DFT results

Ti3CoRh2 [No. 123] was studied in DFT-r2SCAN, where its average volume per atom equals 14.3 Å^3/atom.